[DFT (r2SCAN)] SnWO5 (space group Pm, monoclinic), (010) in-plane biaxial strain of +0.75%: energy relative to the unstrained structure = 1.327 meV atom⁻¹, mean in-plane normal stress in the tension-positive convention = 2.459 GPa
[PET-OMat-S (machine-learned potential)] GaAl2P2N (space group Imm2, orthorhombic): ΔEf = -0.51 eV atom⁻¹